DFT results

According to r2SCAN+rVV10, a vacuum-separated ZrO₂ (1̄11) slab containing 5 cation layers and constructed from the monoclinic structure (space group P21/c) (O adatoms bound as peroxide, 4 per 44 Å² on each surface) (remark: not checked against measurements; the k-mesh can miss a band edge) has an electron affinity (from the bulk band edge, mean of both faces) of 4.67 eV.

According to one-shot HSE06 on r2SCAN+rVV10 orbitals and geometries, a free-standing (111) slab of nonpolar orthorhombic (Pbcn) HfO₂ with 5 cation layers (orientation given for a 4.9 × 5.7 × 5.2 Å bulk cell, each surface carrying 4 adsorbed H₂O per 48 Å²) (remark: not checked against measurements; some molecules are loosely bound and turn easily; sensitive to the arrangement of H; the k-mesh can miss a band edge) has an electron affinity (from the bulk band edge, face with the higher vacuum level) of 1.45 eV and an electron affinity (from the bulk band edge, face with the lower vacuum level) of 1.02 eV.

At the one-shot HSE06 on r2SCAN+rVV10 orbitals and geometries level, a Pca2_1 Hf₀.₅Zr₀.₅O₂ (111) slab in vacuum (2 cation layers) (c-axis polarization, plane-by-plane Hf/Zr alternation, 1 extra F⁻ on the + surface and as many F in place of O on the − surface per 45 Å² cell) (remark: not checked against measurements; the k-mesh can miss a band edge) shows an electron affinity (from the bulk band edge, polarization's positive face) of 2.77 eV and an electron affinity (from the bulk band edge, polarization's negative face) of 2.24 eV.